{"formula": "TaN", "sg": "P-6m2", "case": "Ni migration by the vacancy mechanism, on Ta's site, paired with a vacancy of Ta, rich limits set by the pure elements or spontaneous vacancies, ignoring other compounds", "xc": "PBEsol on r²SCAN geometries", "remark": "the same calculation in r2SCAN missed its lab check; a lower path may be missing; diffusion in real samples may be far faster", "Q with thermal equilibrium vacancies (Ta-rich limit) [eV]": 6.26, "Q with thermal equilibrium vacancies (N-rich limit) [eV]": 3.60}
{"formula": "neutral Ni atom interacting with a neutral Se atom in vacuum", "case": "lowest state found, referenced to the free atoms", "xc": "scalar-relativistic LDA", "remark": "not checked against measurements", "potential energy of interaction with the atoms 0.25 Å apart [eV]": 9740.3, "potential energy of interaction with the atoms 0.3 Å apart [eV]": 6412.1, "potential energy of interaction with the atoms 0.35 Å apart [eV]": 4272.7, "potential energy of interaction with the atoms 0.4 Å apart [eV]": 2902.0, "potential energy of interaction with the atoms 0.45 Å apart [eV]": 2049.9, "potential energy of interaction with the atoms 0.5 Å apart [eV]": 1496.1}
{"formula": "Ni2In3", "sg": "P-3m1", "case": "r2SCAN structure", "xc": "DFT (PBEsol)", "ρ₀λ product along a (constant mean free path approximation) [×10⁻¹⁶ Ω m²]": 12.6, "product of bulk resistivity and electron mean free path for current along c, with constant mean free path [×10⁻¹⁶ Ω m²]": 19.1, "constant-mean-free-path ρλ (harmonic mean over the three principal axes) [×10⁻¹⁶ Ω m²]": 14.2}
{"formula": "interstitial H at the coincidence interface of tetragonal MoSi2(110) with Ru(0001)", "case": "1.24 nm² of interface per solute atom, supercell with 7:19 surface cells, rotation angle 4.2°, in-plane strains in Ru of 1.6% and 1.3%", "xc": "DFT (PBEsol)", "remark": "the same calculation in r2SCAN missed its lab check; an idealized interface, with no sites tried inside the Ru; the conductor would break within itself first", "effect of solute on work of separation, per solute atom, Rice-Wang (positive = cohesion-enhancing, negative = embrittling), Ru-side fracture surface carrying the solute [eV]": -0.82}
{"formula": "CaCu5-type YCu5", "xc": "r2SCAN meta-GGA", "remark": "not checked against measurements", "electron-phonon coupling parameter": 0.246, "a-axis transport EPC constant": 0.243, "transport electron-phonon coupling constant λtr along c": 0.294, "ωln (log-averaged phonon frequency) [meV]": 14.2}
{"formula": "neutral Na atom interacting with a neutral In atom in vacuum", "case": "lowest state found, referenced to the free atoms", "xc": "scalar-relativistic LDA", "remark": "not checked against measurements", "potential energy of interaction with the atoms 0.2 Å apart [eV]": 9761.3, "potential energy of interaction with the atoms 0.25 Å apart [eV]": 5996.6, "potential energy of interaction with the atoms 0.3 Å apart [eV]": 3947.9, "potential energy of interaction with the atoms 0.35 Å apart [eV]": 2751.8, "potential energy of interaction with the atoms 0.4 Å apart [eV]": 1972.6, "potential energy of interaction with the atoms 0.45 Å apart [eV]": 1424.5}
{"formula": "silanol-terminated SiO2(101) in the α-cristobalite structure, αOH = 4.9 OH/nm² (single silanols only)", "case": "reaction O-Sn(NMe2)3* + NH3 → O-Sn(NH2)(NMe2)2* + HNMe2 (co-reactant's ligand exchange; following O-H* + Sn(NMe2)4 → O-Sn(NMe2)3* + HNMe2; the grafted Sn is bonded to one O of the surface), slab model with a 1.63 nm² lateral cell", "xc": "transition-state theory on ωB97M-V//r²SCAN+rVV10", "remark": "r2SCAN+rVV10 missed its lab check on barriers; the products lie above the transition state", "log₁₀ of the first-order rate constant for reaction from the adsorbed state, in s⁻¹, at 300 °C": 7.6, "log₁₀ of the first-order rate constant for reaction from the adsorbed state, in s⁻¹, at 400 °C": 8.2}
{"formula": "CH3CH(CH3)NC(CH3)NC(CH2)CH3* -> CH3C(CH2)NC(CH3)NC(CH3)CH3* + H* on δ-Ni2Si(100) with Ni termination, in the b < a < c setting", "xc": "rev-vdW-DF2", "remark": "this method missed its lab check", "activation energy from the adsorbed reactant [eV]": 0.96}
{"formula": "regular O site near the interface between amorphous In2O3 and amorphous HfO2 on top of it", "case": "0.5 Å into the amorphous In2O3 from interface 2, total charge +1, reaction: O-H → H on another O, sought towards the channel's middle", "xc": "HSE06 + transition-state theory with a kT/h prefactor", "remark": "one path at one site in one model; not checked against measurements", "log10(k_forward [s⁻¹]), ZPE included, at 125 °C": 9.5, "log10(k_forward [s⁻¹]), ZPE included, at 400 °C": 11.1}
{"formula": "V_O+H complex in a-InGaO with In:Ga = 1:1", "case": "charge: -1, H–In bond: 1.79 Å, nearest O to H: 2.71 Å", "xc": "r2SCAN meta-GGA", "remark": "a learned potential made the glass; this method's wavenumbers just missed their lab check", "ω_max of H (harmonic) [cm⁻¹]": 1517, "H Bader charge [e]": -0.44}
{"formula": "am-Al2O3 with a surface F concentration of 7.2 at./nm²", "case": "Cl atom (bonded to B, and to Al of the surface; Cl-B 2.08 Å, Cl-surface Al 2.25 Å) of intact adsorbed BCl3, surface coverage 0.90 nm⁻²", "xc": "r²SCAN on r²SCAN+rVV10 geometries", "remark": "one small patch, and a learned potential made the glass; the surface is metastable, as it has a lower form; partly dissociated, with a bond stretched by over 18%; at best metastable, as a reacted form is lower; a bond of the surface opens", "ground-state Bader charge of Cl [e]": -0.71, "final-state Bader charge of Cl, including the core-hole charge [e]": 0.03, "core-hole-induced increase in the adsorbate's Bader electron count (overestimates CT)": 0.14}
{"formula": "[Mn(NH3)3(H2O)3]³⁺ dissolved in water", "case": "octahedral, S = 2", "xc": "B3LYP-D4/C-PCM with no outer waters", "max. harmonic vib. freq. [cm⁻¹]": 3817}
{"formula": "monoclinic HfO2", "sg": "P21/c", "case": "Br-for-O substitution (Br_O), oxygen site having 3 hafnium neighbours, mean distance 2.08 Å, excess of spin-up over spin-down worth 0 μB at charge +1 and 1 μB at charge 0", "xc": "HSE06 hybrid DFT", "ΔQ (+1/0) [amu^½ Å]": 2.29, "maximum atomic displacement between charge states +1 and 0 [Å]": 0.17}
{"formula": "acid dissociation [Ti(OH)(H2O)5]²⁺ ⇌ [Ti(OH)2(H2O)4]⁺ + H⁺ in water", "xc": "r²SCAN-D4/SMD//B3LYP-D4 with 12 explicit outer waters", "remark": "the same calculation in ωB97M-V/SMD missed its lab check; the method's mean absolute error on like measurements is 2.6 log units", "ionisation constant pKa at 25 °C": 2.0}
{"formula": "body-centered cubic Li", "case": "orientation-averaged, single crystal, diffuse surface scattering (p = 0)", "xc": "r²SCAN + a Boltzmann size-effect model", "remark": "not checked against measurements", "line resistivity at 295 K (5 nm CD, aspect ratio 1) [μΩ cm]": 30.7, "line resistivity at 295 K (10 nm CD, aspect ratio 1) [μΩ cm]": 20.6, "line resistivity at 295 K (20 nm CD, aspect ratio 1) [μΩ cm]": 15.3, "line resistivity at 295 K (50 nm CD, aspect ratio 1) [μΩ cm]": 12.0}
{"formula": "clean Ru(0001)", "case": "tricarbonyl(trimethylenemethane)ruthenium adsorbed on a full inhibitor layer of butylamine (bound by BuNH2 → C4H10N* + ½ H2; 2.5 per nm²), cell footprint 1.57 nm², gas pressure set to 10 Pa", "xc": "transition-state theory on optB88-vdW//r²SCAN+rVV10", "remark": "not checked against measurements; it binds more strongly between the inhibitors; with estimated vibrations", "log10 of the equilibrium fractional coverage by the intact molecule at 250 °C, ignoring reactions": -6.7}